InGaZnO4 (P2/m), nearest-neighbor Si_Ga–F_i pair, Ga and Zn arranged in rows, defect charge +1, total spin 1/2, approximate point group C1 / r2SCAN on HSE06 geometries (remark: a lower, rearranged state exists) / N↑ − N↓ summed over all F atoms 0.04 electrons / N↑ − N↓ summed over all Ga atoms -0.01 electrons / N↑ − N↓ summed over all In atoms 0.00 electrons / N↑ − N↓ summed over all O atoms 0.95 electrons / N↑ − N↓ summed over all Si atoms 0.00 electrons / N↑ − N↓ summed over all Zn atoms 0.02 electrons
β-MoB (Cmcm), r²SCAN geometry, c < a < b setting / LAK / product of bulk resistivity and electron mean free path for current along a, with constant mean free path 9.35 ×10⁻¹⁶ Ω m² / (ρ₀λ)_b, constant mean free path 8.00 ×10⁻¹⁶ Ω m² / ρ₀λ product along c (constant mean free path approximation) 5.62 ×10⁻¹⁶ Ω m² / ρ·λ (constant-MFP model, with ρ taken as 3/Tr σ) 7.32 ×10⁻¹⁶ Ω m²
methylated amorphous SiO2 (a model of SiOCH), with 2.8 Si-CH3 and 1.4 OH per nm², reaction O-H* + Ru(tmm)(CO)3 → O-Ru(CO)3(tmm·H)* (Ru(tmm)(CO)3 = tricarbonyl(trimethylenemethane)ruthenium) at a full inhibitor layer of acetic acid (bound by AcOH + OH* → C2H3O2* + H2O; 0.7 per nm²), 1.45 nm² cell, gas at 10 Pa / transition-state theory on ωB97M-V//r2SCAN+rVV10 (remark: not checked against measurements; one patch of a glass that a learned potential made; the product can fall back, so it assumes a further step that takes 1 s; the slab may have a lower form; with estimated vibrations) / lg(r_net / s⁻¹) per site, competing pathways excluded, T = 150 °C -27.1 / lg(r_net / s⁻¹) per site, competing pathways excluded, T = 250 °C -24.2 / lg(r_net / s⁻¹) per site, competing pathways excluded, T = 350 °C -22.5
amorphous Al2O3 surface with an OH density of 7.2 nm⁻², full inhibitor layer of (dimethylamino)trimethylsilane (bound by SiMe3(NMe2) + H* → SiC3H9* + C2H7N), 1.11 nm² slab cell, inhibitor loading 2.7 molecules/nm² / r2SCAN+rVV10 (remark: this method missed its lab check on layers' densities and losses; one patch of a glass that a learned potential made; the slab has a lower form) / mean per-molecule reaction energy (ΔE) -1.06 eV / ΔE_rxn for re-adsorbing the most weakly bound molecule -1.06 eV
amorphous In-Ga-O with In:Ga = 1:2, O atom (bonded to 3 Ga; 2.29 Å from the defect) at an O vacancy holding two H (charge +2; as one H on metal and a hydroxyl; the missing O was bonded to 4 Ga; nearest metals Ga at 1.8 Å, Ga at 2.0 Å, Ga at 2.2 Å, Ga at 2.2 Å and Ga at 3.3 Å) / HSE06 on r2SCAN geometries (remark: such values missed their lab check; a learned potential made the glass) / ¹⁷O quadrupolar coupling constant C_Q 5.33 MHz
Al2O3 on As-terminated In0.5Ga0.5As(001), As atom (bonded to 1 As at 2.52 Å, 1 Ga at 2.53 Å and 1 In at 2.63 Å; 1.0 Å into the In0.5Ga0.5As from the interface) in a stack / PBEsol ΔSCF on HSE06 geometries (remark: atoms' shifts narrowly missed their lab check; one small model of the interface; the alloy is an ordered stand-in) / arsenic 3d binding energy minus its average over the interior of the In0.5Ga0.5As 0.22 eV / initial-state component of the arsenic 3d chemical shift from the mean peak position inside the In0.5Ga0.5As 0.22 eV / As 3d final-state shift vs. the mean BE inside the In0.5Ga0.5As layer 0.00 eV
Ru(0001) (clean surface), Cl atom (in Cl3W; bonded to W) of reacted WCl5 (split into Cl3W (on Ru) and 2 × Cl (on Ru)), areal coverage of 0.99 per square nanometer / PBEsol ΔSCF on r2SCAN+rVV10 geometries (remark: its lab check passed, but had no case like this; other products may be lower) / binding energy E_b of the chlorine 2p3/2 level with respect to the Fermi energy after calibration to one experimental line 197.90 eV
oxygen vacancy in amorphous In–Ga–Zn–O (In:Ga:Zn = 10:1:1), 177-atom supercell, sample 2 / HSE06 (relaxed in HSE06) + transition-state theory with r2SCAN prefactors (remark: a learned potential made the glass; not checked against measurements) / lg(D / cm² s⁻¹) at 100 °C for q = +2 -20.2 / lg(D / cm² s⁻¹) at 200 °C for q = +2 -16.3 / lg(D / cm² s⁻¹) at 300 °C for q = +2 -13.7 / lg(D / cm² s⁻¹) at 400 °C for q = +2 -11.9
SrNiGe2 (Cmcm), r2SCAN structure, axes c < a < b / PBEsol + Boltzmann transport with a constant mean free path (remark: the same calculation in r2SCAN missed its lab check; a component's sign depends on the scattering that is assumed; so anisotropic that a polycrystal's value can lie far from the mean) / low-field Hall coefficient R_0 for H ∥ a at T = 295 K 2.99 ×10⁻¹⁰ m³/C / ordinary low-field Hall coefficient R_H for B ∥ b at 295 K (negative for electrons) -0.124 ×10⁻¹⁰ m³/C / ordinary weak-field Hall coefficient at 295 K with the field along the c axis (negative for electron-like carriers) 0.791 ×10⁻¹⁰ m³/C / ordinary R_H at 295 K (low-field limit, directional average, negative if electron-like) 1.22 ×10⁻¹⁰ m³/C
gas-phase dissociation GaMe2(OSiH3) → GaMe(OSiH3) + CH3 / B2GP-PLYP-D3(BJ)//ωB97X-D3(BJ) (remark: not checked against measurements) / BDE(0 K) 3.13 eV
gas-phase dissociative ionization e⁻ + EtCOOH → CH3CH2CO + OH⁺ + 2 e⁻, parent molecule: propionic acid / B2GP-PLYP-D3(BJ)//ωB97X-D3(BJ) (remark: this method's mean absolute error is over its lab check's limit) / E_th (thermochemical, 0 K) 17.50 eV
CsCl-type RuAl Σ3 (111)[1-10] symmetric tilt boundary with Cu replacing Ru, areal solute density 6.49 atoms/nm² / r2SCAN + Landauer transport (remark: this method missed its lab check on pure metals' clean boundaries; the solute hardly binds there; the solute's site lies off the boundary plane; may not be converged) / excess specific resistance relative to the clean boundary -0.31 fΩ m² / RA 1.19 fΩ m² / R̄ 62.3 % / Landauer G/A 0.5230 ×10¹⁵ S/m²
rutile SnO2, Hf_Sn, under the most favourable growth conditions for the dopant, Δμ_Hf = -5.8 eV and Δμ_Sn = 0 eV relative to the elemental phases / r2SCAN with HSE06 band edges (remark: not checked against measurements) / E_form at the VBM (q = 0) 0.33 eV / defect formation energy at mid-gap 0.33 eV
adsorbate-free m-HfO2(001), etch step *HfF2 + HF(g) → *HfF2-F + H (on 1 O) (HF splitting its H-F bond; once the site has reacted with 2 HF), 1.06 nm² surface cell / r2SCAN+rVV10 (remark: not checked against measurements; other bonds change too; the surface is metastable, as it has a lower form) / energy change for the same dissociation on going from isolated reactants to the most stable product identified (whose bonding need not match the equation) -1.70 eV
gas-phase dissociative electron attachment e⁻ + MgCl(NMe2) → MgCl⁻ + NMe2 / B2GP-PLYP-D3(BJ)//ωB97X-D3(BJ) (remark: not checked against measurements) / E_th (thermochemical, 0 K) 1.35 eV
Σ9 (110) twist grain boundary in fcc Cu / r2SCAN (remark: not checked against measurements; the cut leaves faces that lie above the crystal's plain ones) / ideal work of separation 2.84 J/m^2
zinc-blende GeSi (F-43m), Ir on Ge's site / r2SCAN / number of unpaired electrons (q = +1) 0.0 / number of unpaired electrons (q = 0) 1 / number of unpaired electrons (q = -1) 0.0 / μ_Ir in the PAW sphere at defect charge state q = 0 0.22 μB
CH2CH adsorbed on Ir(111) precovered with 3.9 CH3C per nm², 1.03 nm² cell / optB88-vdW//rev-vdW-DF2 (remark: the same calculation in rev-vdW-DF2 missed its lab check on clean surfaces; an adsorbed state may be short-lived) / change in adsorbate binding energy from the clean surface (positive = weakened, negative = strengthened) 0.22 eV
La3HfSb5 (P63/mcm), r2SCAN structure / r2SCAN + SOC + Boltzmann transport with a constant relaxation time (remark: the same calculation in r2SCAN missed its lab check on Hall coefficients for a constant mean free path; without dispersion, so weakly bound layers or chains may lie too far apart; may not be converged; so anisotropic that a polycrystal's value can lie far from the mean) / low-field Hall coefficient R_0 for H ∥ a at T = 295 K 7.29 ×10⁻¹⁰ m³/C / ordinary weak-field Hall coefficient at 295 K with the field along the c axis (negative for electron-like carriers) 24.1 ×10⁻¹⁰ m³/C / ordinary R_H at 295 K (low-field limit, directional average, negative if electron-like) 12.9 ×10⁻¹⁰ m³/C
the gas-phase ion-pair formation e⁻ + ZrEtCl2 → ZrEtCl⁺ + Cl⁻ + e⁻ / r2SCAN-D4//ωB97X-D3(BJ) (remark: not checked against measurements) / E_th (thermochemical, 0 K) 8.16 eV
gas-phase DEA reaction SiHBr2 + e⁻ → SiHBr + Br⁻ / r2SCAN-D4//ωB97X-D3(BJ) (remark: not checked against measurements) / E_th (thermochemical, 0 K) -0.33 eV
β-Si3N4(0001) surface with OH and NH densities of 6.0 and 6.0 nm⁻², respectively, full inhibitor layer of (dimethylamino)trimethylsilane (bound by SiMe3(NMe2) + H* → SiC3H9* + C2H7N), 1.50 nm² slab cell, inhibitor loading 2.0 molecules/nm² / r2SCAN+rVV10 (remark: one edge is a state of the slab's back; the slab has a lower form) / highest occupied state of the slab referenced to the vacuum level -5.50 eV / slab CBM vs. vacuum -0.82 eV
amorphous 2:1:3 indium-gallium-zinc oxide, In atom (bonded to 5 O; 3.81 Å from the defect) at interstitial H (charge -1; as a hydroxyl; nearest metals Zn at 2.5 Å, Zn at 2.6 Å, In at 2.7 Å, In at 2.9 Å and Zn at 2.9 Å) / LAK on r2SCAN geometries (remark: such values missed their lab check, which had only other elements; a learned potential made the glass; it may ionize in a larger cell; metals trap two of the electrons, and in HSE06 such forms are almost never as stable as charge +1) / C_Q(¹¹⁵In) 180 MHz
the gas-phase dissociation Sb(SiMe3)3 → Sb(SiMe3)2 + SiMe3 / ωB97M-V//ωB97X-D3(BJ) (remark: not checked against measurements) / BDE(0 K) 2.81 eV